{"formula": "Ba3Sr(C2O4)4", "sg": "P1", "xc": "r²SCAN shifted to the HSE06 gap", "photon energy at which the direct absorption coefficient reaches 1 μm⁻¹ [eV]": 5.19, "theoretical energy difference ΔE (absorption onset minus band gap) [eV]": 0.17, "photon energy at which the direct absorption coefficient reaches 10 μm⁻¹ [eV]": 6.31, "α_direct at λ = 589 nm [per μm]": 0.00, "η_max of an ideal 0.5 μm thick solar cell (direct transitions only) [%]": 0.0}
{"formula": "LiCaPaF8", "sg": "I-4", "xc": "r²SCAN shifted to the HSE06 gap + spin-orbit coupling", "photon energy at which the direct absorption coefficient reaches 1 μm⁻¹ [eV]": 6.12, "theoretical energy difference ΔE (absorption onset minus band gap) [eV]": 0.01, "photon energy at which the direct absorption coefficient reaches 10 μm⁻¹ [eV]": 6.67, "α_direct at λ = 589 nm [per μm]": 0.00, "η_max of an ideal 0.5 μm thick solar cell (direct transitions only) [%]": 0.0}
{"formula": "RbNaFeBr4", "sg": "P2_1", "xc": "r²SCAN+U+rVV10 shifted to the HSE06 gap", "photon energy at which the direct absorption coefficient reaches 1 μm⁻¹ [eV]": 3.83, "theoretical energy difference ΔE (absorption onset minus band gap) [eV]": 0.23, "photon energy at which the direct absorption coefficient reaches 10 μm⁻¹ [eV]": 4.84, "α_direct at λ = 589 nm [per μm]": 0.00, "η_max of an ideal 0.5 μm thick solar cell (direct transitions only) [%]": 0.4}
{"formula": "Li2UO4", "sg": "Pnma", "xc": "r²SCAN shifted to the HSE06 gap", "photon energy at which the direct absorption coefficient reaches 1 μm⁻¹ [eV]": 4.10, "theoretical energy difference ΔE (absorption onset minus band gap) [eV]": 0.14, "photon energy at which the direct absorption coefficient reaches 10 μm⁻¹ [eV]": 4.54, "α_direct at λ = 589 nm [per μm]": 0.00, "η_max of an ideal 0.5 μm thick solar cell (direct transitions only) [%]": 0.0}
{"formula": "FrPaB2O6", "sg": "Pmn2_1", "xc": "r²SCAN shifted to the HSE06 gap", "photon energy at which the direct absorption coefficient reaches 1 μm⁻¹ [eV]": 5.73, "theoretical energy difference ΔE (absorption onset minus band gap) [eV]": 0.52, "photon energy at which the direct absorption coefficient reaches 10 μm⁻¹ [eV]": 5.88, "α_direct at λ = 589 nm [per μm]": 0.00, "η_max of an ideal 0.5 μm thick solar cell (direct transitions only) [%]": 0.0}
{"formula": "SnTc(PO4)2", "sg": "C2/m", "xc": "r²SCAN shifted to the HSE06 gap", "photon energy at which the direct absorption coefficient reaches 1 μm⁻¹ [eV]": 3.31, "theoretical energy difference ΔE (absorption onset minus band gap) [eV]": 0.24, "photon energy at which the direct absorption coefficient reaches 10 μm⁻¹ [eV]": 3.38, "α_direct at λ = 589 nm [per μm]": 0.00, "η_max of an ideal 0.5 μm thick solar cell (direct transitions only) [%]": 2.3}
{"formula": "NaPb2AlF8", "sg": "P-1", "xc": "r²SCAN shifted to the HSE06 gap + spin-orbit coupling", "photon energy at which the direct absorption coefficient reaches 1 μm⁻¹ [eV]": 5.80, "theoretical energy difference ΔE (absorption onset minus band gap) [eV]": 0.11, "photon energy at which the direct absorption coefficient reaches 10 μm⁻¹ [eV]": 5.95, "α_direct at λ = 589 nm [per μm]": 0.00, "η_max of an ideal 0.5 μm thick solar cell (direct transitions only) [%]": 0.0}
{"formula": "β-NaFeO2-type LiGaSe2", "xc": "r²SCAN shifted to the HSE06 gap", "photon energy at which the direct absorption coefficient reaches 1 μm⁻¹ [eV]": 3.28, "theoretical energy difference ΔE (absorption onset minus band gap) [eV]": 0.08, "photon energy at which the direct absorption coefficient reaches 10 μm⁻¹ [eV]": 3.80, "α_direct at λ = 589 nm [per μm]": 0.00, "η_max of an ideal 0.5 μm thick solar cell (direct transitions only) [%]": 2.4}
{"formula": "CsCdHSe2", "sg": "Cmme", "xc": "r²SCAN+rVV10 shifted to the HSE06 gap", "photon energy at which the direct absorption coefficient reaches 1 μm⁻¹ [eV]": 3.09, "theoretical energy difference ΔE (absorption onset minus band gap) [eV]": 0.15, "photon energy at which the direct absorption coefficient reaches 10 μm⁻¹ [eV]": 3.83, "α_direct at λ = 589 nm [per μm]": 0.00, "η_max of an ideal 0.5 μm thick solar cell (direct transitions only) [%]": 3.6}
{"formula": "C3H4KN3O4", "sg": "C2/m", "xc": "r²SCAN+rVV10 shifted to the HSE06 gap", "photon energy at which the direct absorption coefficient reaches 1 μm⁻¹ [eV]": 6.05, "theoretical energy difference ΔE (absorption onset minus band gap) [eV]": 0.08, "photon energy at which the direct absorption coefficient reaches 10 μm⁻¹ [eV]": 6.12, "α_direct at λ = 589 nm [per μm]": 0.00, "η_max of an ideal 0.5 μm thick solar cell (direct transitions only) [%]": 0.0}
{"formula": "ThVO4Br", "sg": "C2/m", "xc": "r²SCAN shifted to the HSE06 gap", "photon energy at which the direct absorption coefficient reaches 1 μm⁻¹ [eV]": 3.69, "theoretical energy difference ΔE (absorption onset minus band gap) [eV]": 0.81, "photon energy at which the direct absorption coefficient reaches 10 μm⁻¹ [eV]": 4.33, "α_direct at λ = 589 nm [per μm]": 0.00, "η_max of an ideal 0.5 μm thick solar cell (direct transitions only) [%]": 1.3}
{"formula": "CuMgAs2O7", "sg": "P2_1/c", "xc": "r²SCAN shifted to the HSE06 gap", "photon energy at which the direct absorption coefficient reaches 1 μm⁻¹ [eV]": 4.32, "theoretical energy difference ΔE (absorption onset minus band gap) [eV]": 0.01, "photon energy at which the direct absorption coefficient reaches 10 μm⁻¹ [eV]": 4.61, "α_direct at λ = 589 nm [per μm]": 0.00, "η_max of an ideal 0.5 μm thick solar cell (direct transitions only) [%]": 0.0}